Calculated properties

HSE06 run on Ga2TeSe2 in I41md, no. 109, tellurium antisite on the selenium site (Te_Se) finished: trap level E_t − E_v (−2/0) = 2.40 eV, trap depth E_c − E_t (−2/0) = 0.12 eV
r²SCAN with HSE06 band edges run on MgB9N in R-3m, no. 166, carbon-on-nitrogen substitution (C_N) finished: trap level E_t − E_v (0/+1) = 0.32 eV, trap depth E_c − E_t (0/+1) = 2.05 eV, trap level E_t − E_v (−1/0) = 1.64 eV, trap depth E_c − E_t (−1/0) = 0.73 eV
PBE0 run on BN in F-43m, no. 216, complex of a missing nitrogen atom and a carbon-on-boron substitution (v_N–C_B) (remark: C_B–v_N(-2) can rearrange into a lower defect; the host may rearrange around C_B–v_N(-2); C_B–v_N can rearrange into a lower defect) finished: trap level E_t − E_v (−2/0) = 5.24 eV
HSE06 run on Rb2ZnH4 in Pnma, no. 62, aluminum-on-zinc substitution (Al_Zn) finished: trap level E_t − E_v (0/+1) = 4.08 eV, trap depth E_c − E_t (0/+1) = 1.11 eV, trap level E_t − E_v (−1/0) = 4.32 eV, trap depth E_c − E_t (−1/0) = 0.87 eV
HSE06 run on fluorite CaF2, complex of a missing fluorine atom and an oxygen-on-fluorine substitution (v_F–O_F) (remark: the host may rearrange around O_F–v_F(+2)) finished: trap level E_t − E_v (+1/+2) = 1.64 eV, trap depth E_c − E_t (+1/+2) = 7.81 eV
HSE06 run on Sr2ZnN2 in I4/mmm, Sr on Zn's site finished: trap level E_t − E_v (0/+1) = 0.38 eV, trap depth E_c − E_t (0/+1) = 1.29 eV
r²SCAN with HSE06 band edges run on Ga3AlN4 in Cm, no. 8, carbon-on-nitrogen substitution (C_N), 2a (0.44, 0, 0.77) finished: trap level E_t − E_v (−1/0) = 1.22 eV, trap depth E_c − E_t (−1/0) = 2.50 eV
HSE06 run on IrSb2 in P21/c, no. 14, germanium-on-antimony substitution (Ge_Sb), atomic position 4e: 0.16, 0.64, 0.32 finished: trap level E_t − E_v (−1/0) = 0.00 eV, trap depth E_c − E_t (−1/0) = 0.76 eV
r²SCAN with HSE06 band edges run on HfGe2O6 in C2/c, no. 15, hydrogen interstitial (H_i) finished: trap level E_t − E_v (−1/+1) = 4.17 eV, trap depth E_c − E_t (−1/+1) = 1.79 eV
HSE06 run on Mg2HfO4 in C2/m, no. 12, magnesium antisite on the hafnium site (Mg_Hf) (remark: further charges may be stable) finished: trap level E_t − E_v (−2/0) = 1.36 eV, trap depth E_c − E_t (−2/0) = 4.12 eV
DD-RSH-CAM run on CaBi2O4 in C2/m, interstitial Bi (remark: further charges may be stable) finished: trap level E_t − E_v (−1/+3) = 3.27 eV, trap depth E_c − E_t (−1/+3) = 0.53 eV, trap level E_t − E_v (−2/−1) = 3.29 eV, trap depth E_c − E_t (−2/−1) = 0.51 eV, trap level E_t − E_v (−3/−2) = 3.38 eV, trap depth E_c − E_t (−3/−2) = 0.41 eV
r²SCAN with HSE06 band edges run on chalcopyrite AgGaS2 in I-42d, no. 122, magnesium-on-gallium substitution (Mg_Ga) finished: trap level E_t − E_v (−1/0) = 0.11 eV, trap depth E_c − E_t (−1/0) = 2.14 eV
r²SCAN+rVV10 with HSE06 band edges run on rhombohedral WS2, chlorine-on-sulfur substitution (Cl_S), 3a (0, 0, 0.42) finished: trap level E_t − E_v (0/+1) = 1.12 eV, trap depth E_c − E_t (0/+1) = 0.49 eV, trap level E_t − E_v (−1/0) = 1.46 eV, trap depth E_c − E_t (−1/0) = 0.15 eV
r²SCAN+rVV10 with HSE06 band edges run on Sr2YAlTe5 in Cmc21, no. 36, strontium antisite on the yttrium site (Sr_Y) (remark: further charges may be stable) finished: trap level E_t − E_v (−1/0) = 0.18 eV, trap depth E_c − E_t (−1/0) = 1.58 eV
r²SCAN with HSE06 band edges run on hexagonal perovskite BaNiO3, cobalt-on-nickel substitution (Co_Ni) finished: trap level E_t − E_v (0/+1) = 1.32 eV, trap depth E_c − E_t (0/+1) = 1.93 eV, trap level E_t − E_v (−1/0) = 2.13 eV, trap depth E_c − E_t (−1/0) = 1.12 eV
HSE06 run on Rb2NaHoF6 in I4/m, no. 87, sodium antisite on the rubidium site (Na_Rb) (remark: 4f levels left out) finished: trap level E_t − E_v (0/+1) = 0.72 eV, trap depth E_c − E_t (0/+1) = 8.17 eV, trap level E_t − E_v (−1/0) = 8.64 eV, trap depth E_c − E_t (−1/0) = 0.25 eV
HSE06 run on luzonite-type In3GaAs4 in P-43m, Sn on In's site finished: trap level E_t − E_v (0/+1) = 0.58 eV, trap depth E_c − E_t (0/+1) = 0.00 eV
r²SCAN with HSE06 band edges run on PbAs2O6 in P-31m, As vacancy finished: trap level E_t − E_v (−3/−2) = 1.42 eV, trap depth E_c − E_t (−3/−2) = 2.44 eV, trap level E_t − E_v (−5/−4) = 2.06 eV, trap depth E_c − E_t (−5/−4) = 1.80 eV
DD-RSH-CAM run on cubic double perovskite Ba2MgWO6, nitrogen-on-oxygen substitution (N_O) (remark: further charges may be stable) finished: trap level E_t − E_v (+2/+3) = 0.99 eV, trap depth E_c − E_t (+2/+3) = 4.54 eV, trap level E_t − E_v (+1/+2) = 2.18 eV, trap depth E_c − E_t (+1/+2) = 3.35 eV, trap level E_t − E_v (−1/+1) = 2.48 eV, trap depth E_c − E_t (−1/+1) = 3.05 eV
r²SCAN with HSE06 band edges run on half-Heusler DyNiBi, tin-on-bismuth substitution (Sn_Bi) (remark: Its formation energy is below zero at every Fermi level, so either the crystal takes up this defect in bulk, or a competing phase that would limit it isn't listed; 4f levels left out) finished: trap level E_t − E_v (−1/0) = 0.01 eV, trap depth E_c − E_t (−1/0) = 0.30 eV
r²SCAN with HSE06 band edges run on Ag2HgSiS4 in I-42m, Hg on Ag's site finished: trap level E_t − E_v (0/+1) = 1.51 eV, trap depth E_c − E_t (0/+1) = 0.02 eV
HSE06 run on ScInTe3 in Cmc21, In vacancy (remark: further charges may be stable) finished: trap level E_t − E_v (−1/+1) = 0.31 eV, trap depth E_c − E_t (−1/+1) = 0.85 eV, trap level E_t − E_v (−3/−1) = 0.79 eV, trap depth E_c − E_t (−3/−1) = 0.37 eV
r2SCAN run on o-HfO2 in Pca21, no. 29, complex of a titanium-on-hafnium substitution and a silicon-on-hafnium substitution (Ti_Hf–Si_Hf) finished: trap level E_t − E_v (0/+1) = 0.19 eV, trap level E_t − E_v (−1/0) = 3.43 eV, trap level E_t − E_v (−2/−1) = 4.30 eV, trap level E_t − E_v (−3/−2) = 4.38 eV
r²SCAN with HSE06 band edges run on RuAsSe in P21, no. 4, chlorine-on-selenium substitution (Cl_Se), 2a (0.35, 0.88, 0.88) (remark: further charges may be stable) finished: trap level E_t − E_v (0/+1) = 1.37 eV, trap depth E_c − E_t (0/+1) = 0.32 eV